MoIrPt2 in C2/m; r2SCAN; ΔHf: -0.27 eV/atom
CaHf12PbGe4C6 in P-6; r2SCAN; ΔHf: -0.76 eV/atom
Mg3CdV4F16 in Imm2; r2SCAN+U; ΔHf: -3.24 eV/atom
PbP2N4 in Pna21; r2SCAN+rVV10; ΔHf: -0.52 eV/atom
Lu2ZnSe4 in Fd-3m; r2SCAN; ΔHf: -1.71 eV/atom
Fe2MnSi in Ama2; r2SCAN; ΔHf: -0.16 eV/atom
RbSeS in P-1; r2SCAN+rVV10; ΔHf: -0.78 eV/atom
LaNi2Zn3 in Pnma; r2SCAN; ΔHf: -0.30 eV/atom